SCAN run on Y5InN6 [C2/m] finished: hole eff. mass (directional harmonic avg.) = 0.498 m0